Computed values

When K2ZnBr4 (space group P21/m) is calculated with HSE06, the calculated band gap is 4.95 eV.
When Y2Co2Al (space group Immm) is calculated with vdW-DF-cx, the energy of formation is -0.40 eV per atom.
We ran PBEsol on ScZr (space group P-6m2) and found that its density is 4.95 g/cm³, its energy above competing phases is 28 meV/atom and its states at Fermi level is 1.75 per eV per atom.
When LaGeS3 (space group P21/c) is calculated with r2SCAN, the net moment is 0.00 μB per atom.